First-principles data

NaCd4BiAs4 (space group #10) | r2SCAN+rVV10 | net magnetic moment μ 0.00 μ_B/atom